First-principles data

Cu2CdSiTe4 (space group Ama2, orthorhombic) | DFT-HSE06 | calculated smallest direct gap: 1.131 eV
SnClI (space group Pnma, orthorhombic), uniaxial [010] strain of +0.5% | DFT (LDA) | calculated smallest direct gap: 2.343 eV
Ga3B3N4P2 (space group P3m1, trigonal) | r2SCAN+rVV10 | formation energy: -0.35 eV per atom
Cu3ClI2 (space group Imm2, orthorhombic) | DFT (LDA) | mean electron effective mass: 0.16 electron masses
Ca2HgO2Cl2 (space group C2/m, monoclinic) | DFT-r2SCAN | mean distance from the Cl site to its 18 nearest neighbours: 3.511 Å
Zr6GeBi2 (space group P-62m), P-62m order with 42% unlike pairs | DFT-PBEsol | density of states within about 0.4 eV of the Fermi level: 0.630 states/eV per atom | energy relative to the P-62m order with 50% unlike pairs: 107.1 meV/atom
CuGa2SiO6 (space group P-6m2, hexagonal) | r2SCAN+D3(BJ) | density of states within about 0.2 eV of the Fermi level: 0.164 states/eV per atom
Fe2CoB2 (space group Immm, orthorhombic), P = 5 GPa | DFT-PBEsol | volume: 8.2 Å³ per atom
ZrTaNi2Si4 (space group P4mm, tetragonal) | DFT-PBEsol | net magnetic moment: 0.02 μB per atom
TaWN2 (space group Imm2, orthorhombic) | MACE-MPA-0 (machine-learned potential) | bulk modulus: 398 GPa
MoRu5 (space group Cmmm), at 6 GPa | vdW-DF2 | density of states within about 0.2 eV of the Fermi level: 1.254 states/eV per atom
GeC (space group P3m1, trigonal), cell parameters taken from SiC | r2SCAN+D3(BJ) | mean electron effective mass: 0.46 electron masses